DFT results

Calculations on V<sub>2</sub>O<sub>4</sub>F [C2/m] with r2SCAN+U+rVV10 yield a volume of 13 Å³/atom.